{"compound": "In₆AuAg₂Ni₃Pd₃", "space_group": "R3", "method": "LDA", "DOS within ~0.4 eV of E_F [states/eV per atom]": 0.491}
{"compound": "In3AsSb2", "space_group": "P-3m1", "system": "+1.6% uniaxial strain along [0001]", "method": "HSE", "DOS within ~0.4 eV of E_F [states/eV per atom]": 0.430}
{"compound": "PtZrGe", "space_group": "Pnma", "system": "(001) plane strained biaxially by -0.5%", "method": "TASK", "DOS within ~0.4 eV of E_F [states/eV per atom]": 0.194}
{"compound": "PuFe2", "space_group": "P63/mmc", "method": "TASK", "remark": "doubtful: the cells may be in different spin or electronic states, so their differences needn't come from the stated change", "DOS within ~0.4 eV of E_F [states/eV per atom]": 2.181}